Calculated properties

binary-encounter-Bethe (BEB) theory on G0W0 levels//ωB97X-D3(BJ) predicts that gaseous Sb(NH2)3 (name: triamidoantimony) (remark: not checked against measurements) has a total electron-impact ionization cross section at 10 eV of 0.299 Å², a total electron-impact ionization cross section at 12 eV of 1.19 Å², a total electron-impact ionization cross section at 15 eV of 2.87 Å², a total electron-impact ionization cross section at 20 eV of 5.76 Å², a total electron-impact ionization cross section at 30 eV of 9.73 Å² and a total electron-impact ionization cross section at 50 eV of 12.8 Å².